diamond (carbon), hydrogen interstitial next to a substitutional magnesium dopant, charge 0, spin 1/2, about Cs symmetry, nucleus: C with 3 C at 1.46 to 1.53 Å and 1 Mg at 1.80 Å, with the most spin, mean of 2 alike by PBEsol on HSE06 geometries -> ¹³C Fermi contact term a 24.6 MHz, b(¹³C) (where A∥ = a + 2b) 33.6 MHz, N↑ − N↓ in the atom's Voronoi cell 0.272 electrons
4H-silicon carbide (P63mc), carbon antisite on the silicon site next to aluminum replacing silicon, 4H polytype, charge 0, spin 1/2, on the quasi-cubic site of Si and the quasi-cubic site of Si, about C1 symmetry, nucleus: C with 1 C at 1.59 Å, 2 Si at 1.94 Å and 1 Al at 2.16 Å, with the most spin by r2SCAN on HSE06 geometries (remark: in a test radical the isotropic part was over 25% off the all-electron value) -> ¹³C Fermi contact term a 53.7 MHz, b(¹³C) (where A∥ = a + 2b) 31.9 MHz